DFT results

When the reaction Cu(P(CH$_3$)$_3$)* → Cu* + P(CH$_3$)$_3$* on Al-terminated θ-CuAl$_2$(001) is calculated with rev-vdW-DF2, the d(Cu–P) at the transition state for the bond being cleaved is 2.78 Å, the imaginary frequency of the transition state (magnitude, rigid slab) is 41 cm⁻¹, the net Bader charge of the adsorbate at the transition state is -1.00 e and the ZPE correction to E$_a$,fwd is -0.03 eV.